First-principles data

Hf4Co2Cu [R-3m], -1.2% uniaxial strain along [0001] by DFT-PBEsol → cell volume per atom 17.0 Å^3/atom